NO on clean Ti(0001) (undissociated, 0.84 molecules/nm²) was studied in RPBE (remark: the slab's magnetism is unchecked; at best metastable, as a reacted form is lower in r2SCAN+rVV10), where its shortest adsorbate–surface N–Ti distance equals 1.95 Å. Within r2SCAN+rVV10, SiH(NMe2)3 adsorbed on bare TiN(100) (undissociated, 0.86 molecules/nm²) is found to have a shortest adsorbate–surface N–Ti distance of 2.29 Å, a shortest adsorbate–surface H–Ti distance of 1.86 Å, a shortest adsorbate–surface Si–N distance of 1.81 Å, a largest change in d(Si–N) from the free to the adsorbed molecule of 0.250 Å, a largest change in d(Si–H) from the free to the adsorbed molecule of 0.169 Å and a largest change in d(C–N) from the free to the adsorbed molecule of 0.029 Å.